Computed values

## reaction TiCpCl3* + H* → TiCl3* + CpH* on Si-terminated C49-TiSi2(021) (axes a < c < b)
harmonic transition-state theory on rev-vdW-DF2 results
remark: this method missed its lab check on barriers; only an estimate, as no saddle converged
log10 of the forward reaction rate per site in s⁻¹ at unit coverages and 200 °C: -0.3
log10 of the forward reaction rate per site in s⁻¹ at unit coverages and 300 °C: 2.1
log10 of the forward reaction rate per site in s⁻¹ at unit coverages and 400 °C: 3.7

## Sc3GaC [Pm-3m], r2SCAN structure
LAK results
remark: its Fermi surface is small, so slight doping could change this greatly
ρλ at constant λ: 196 ×10⁻¹⁶ Ω m²

## bare (0001)-oriented α-Al2O3 substrate, reaction SiMe3(NMe2) → SiMe3* + NMe2* (dissociative adsorption), 1.37 nm² supercell
ωB97M-V//r2SCAN+rVV10 results
remark: not checked against measurements
ΔE_ads before reaction (negative if bound): -2.44 eV
E_rxn (product vs. separated reactants): -1.42 eV
best-site reaction energy, separated reactants to product (best of the sites found): -1.51 eV

## CoCl2(10-14) with a single extra CoCl2 formula unit, reaction Co* + CO(g) → Co(CO)* at the added Co atom (originally bonded to 4 Cl), 1.49 nm² supercell
HSE06-D3(BJ)//r2SCAN+rVV10 results
remark: not checked against measurements
ΔE_uptake of the ligand: -0.86 eV

## dissociation of adsorbed SiClF into adsorbed SiCl and F on the Ni/Si-terminated NiSi(111) surface
rev-vdW-DF2 results
remark: the surface itself rearranges
F–Si distance in the transition state, breaking bond: 1.74 Å
magnitude of the TS imaginary frequency with the slab atoms held fixed: 52 cm^-1
net atomic Bader charges summed over the adsorbate in the transition state: -0.29 e
zero-point energy correction to the forward activation energy: -0.02 eV

## B-Ta2O5, point defect Er_Ta
r2SCAN with HSE06 band edges + a polaron self-interaction correction results
remark: a charge may not be stable; the host's gap is unsure; the carriers probably lie mostly on the host's atoms; 4f levels left out
charge-state transition level (-/2-) referenced to the VBM: 1.18 eV
charge-state transition level (-/2-) under the CBM: 3.56 eV

## wurtzite-type AlN doped with silicon on 4.17% of the cation sites and carbon on 4.17% of the anion sites, single-domain, fully relaxed Al46Si2C2N46 supercell, one special quasi-random structure
r2SCAN+rVV10 results
remark: not checked against measurements
piezoelectric tensor component e33: 1.52 C/m2
piezoelectric tensor component e31: -0.59 C/m2
piezoelectric tensor component e15: -0.30 C/m2
effective piezoelectric stress coefficient e31,f of a clamped film: -1.01 C/m2

## glassy Si3N4, one N2 molecule, at the minimum-energy site of one simulation cell, centre 2.16 Å from the closest atom of the guest-free glass, closest contact N···N = 2.33 Å
r2SCAN on r2SCAN+rVV10 geometries results
remark: not checked against measurements; a learned potential made the glass; for the intact gas, which may also react with the glass
ΔE_sol (free gas → dissolved state, negative if exothermic): 2.80 eV

## amorphous Al2O3 on amorphous In3GaZn2O8, O atom (bonded to 2 Al at 1.69 to 1.70 Å with an angle of 136°; 3.7 Å from the defect's centre; 1.9 Å into the amorphous Al2O3 from the interface) at an O vacancy (charge +2; 4.2 Å into the amorphous Al2O3 from the interface) in a stack
HSE06 ΔSCF results
remark: atoms' shifts narrowly missed their lab check; one small model of the interface; includes a wider rearrangement of the stack; includes this model's interface dipole
O 1s BE shift (reference: mean peak position inside the amorphous In3GaZn2O8, defect absent): -0.09 eV

## B-Nb2O5 [C2/c, no. 15], point defect Zn_i, each chemical potential set to the energy per atom of the pure element
r2SCAN with HSE06 band edges results
remark: a lower state may be missing; not checked against measurements
formation energy ΔEf with the Fermi level at the center of the bandgap: -2.41 eV
equilibrium charge state for a mid-gap Fermi level: 2 e

## diamond cubic Si [Fd-3m], interstitial Cd, net spin 1 μB at charge +1 and 0 μB at charge 0, in a metastable form at charge 0
r²SCAN results
remark: one charge is never the lowest (negative U); such values missed their lab check
emission FWHM at 0 K for electron capture in charge state +1: 0.03 eV
full width at half maximum of the emission band at 0 K for hole capture at charge 0: 0.03 eV

## amorphous indium gallium zinc oxide with an atomic ratio of In:Ga:Zn = 2:1:1, Zn atom (neighbours O at 1.94, 2.00 and 2.09 Å; H at 1.54 Å; nearest metal Ga at 3.03 Å; 1.54 Å from the defect) at interstitial H (charge -1; as H on metal; nearest metals Zn at 1.5 Å, Ga at 2.1 Å, In at 2.6 Å, In at 3.2 Å and Ga at 3.5 Å)
HSE06 on r2SCAN geometries results
remark: such values missed their lab check; a learned potential made the glass; usually not the lowest form at this charge
C_Q (e²qQ/h) of ⁶⁷Zn: 31.9 MHz
quadrupolar asymmetry parameter ηQ: 0.82